First-principles data

With DFT (r2SCAN), we obtain for the (101̄1) face of LaCuGe (lanthanum copper germanide) [No. 187] a molecular CH₄ adsorption energy (DFT, r2SCAN) of -0.18 eV.

Calculations on the (10-12) surface of ScAgPb [P63mc] with DFT (r2SCAN) yield a molecular CH₄ adsorption energy (DFT, r2SCAN) of -0.25 eV.

With DFT (r2SCAN), we obtain for the (001) face of PrCo₂B₂ (praseodymium cobalt boride) [No. 139] a molecular CH₄ adsorption energy (DFT, r2SCAN) of -0.12 eV.

Calculations on the (111) surface of HfIrPd2 [P4/mmm] with DFT (r2SCAN) yield a molecular CH₄ adsorption energy (DFT, r2SCAN) of -0.09 eV and an energy of dissociatively adsorbed CH₄ with adjacent fragments, using the r²SCAN functional of -0.71 eV.